Within DFT (r2SCAN), monoclinic Mg2TiNbN4 in P2/m is found to have a bulk modulus K of 221 GPa.
Within DFT (r2SCAN), tetragonal MnCo2ZnC in P4/mmm is found to have a principal EFG component Vzz at the C site of 0.10 ×10²¹ V/m² and a ηQ(C) of 0.00.
monoclinic Mg4NiBi in C2/c was studied in hybrid DFT (HSE06), where its calculated VBM–CBM gap equals 0.0 eV.
Ni2IrGe in P4/mmm was studied in DFT (r2SCAN), where its Ni 3d orbital occupancy per atom equals 8.8, its EF-referenced center of mass of the occupied Ni 3d partial DOS equals -1.99 eV, its Ir 5d orbital occupancy per atom equals 8.1, its EF-referenced center of mass of the occupied Ir 5d partial DOS equals -3.24 eV, its Ge 4s orbital occupancy per atom equals 1.5 and its EF-referenced center of mass of the occupied Ge 4s partial DOS equals -9.73 eV.